First-principles data

Calculations on CuAlO2, doped with 10^19.85 cm⁻³ Mg, grown at 1100 °C with anion share 1 and copper share 0 with VASP (PBEsol) yield an acceptor ionization energy of 0.541 eV.

With our DFT code (r2SCAN), we obtain for WS₂ with 10^20.61 tantalum dopant atoms per cubic centimetre, synthesized at 1100 °C with the anion share set to 0.8 (remark: in holes, at the solubility limit) a log10 doping limit (cm⁻³) of 20.82.

Calculations on cubic GaNiSi (space group F4̄3m) with r²SCAN yield an atomic volume of 14 Å3/atom.

With r²SCAN, we obtain for rhombohedral ordered Rb₀.₅Li₀.₅InO₂ (space group R3̄m) a mass per unit volume of 6.09 g/cm^3 and a cohesive energy Ec of 4.13 eV/atom.